{"formula": "clean Ru(0001)", "case": "surface Ru atom (bonded to 9 Ru, and to Cl of the adsorbate; level with the adsorbate-free surface's top heavy atom; one of 8 alike) beside the adsorbed product of the step TiCl2* → TiCl* + Cl* (earlier: TiCl4 dissociates at its bond to Cl, then the fragment gives Cl to the face), 0.99 nm⁻² coverage", "xc": "PBEsol ΔSCF on r2SCAN+rVV10 geometries", "remark": "its lab check passed, but had no case like this; the product may have lower forms", "binding energy of the Ru 3d5/2 photoemission line (zero at the Fermi level, calibrated using one measured line) [eV]": 279.78, "Ru 3d5/2 CLS relative to the substrate component [eV]": -0.21}